Li2SnSeS2 (space group Cmc21) / HSE06 / theoretical band gap: 3.17 eV
CsCl-type LaIn (space group Pm-3m) / r2SCAN+rVV10 / theoretical band gap: 0.00 eV
Ba3As4 (space group Fdd2) / HSE06 / theoretical band gap: 1.01 eV
ZrCoIn (space group Pmma) / r2SCAN+rVV10 / theoretical band gap: 0.00 eV
ordered In0.5GaAl0.5O3 (space group Pna2_1) / HSE06 / theoretical band gap: 4.20 eV
PtGeS (space group Pca21) / HSE06 with spin-orbit coupling / theoretical band gap: 1.44 eV
Y4CuTe3 (space group Cmcm) / HSE06 / theoretical band gap: 0.00 eV
Na3ScBr6 (space group P-31c) / an optimally tuned hybrid with spin-orbit coupling / theoretical band gap: 6.88 eV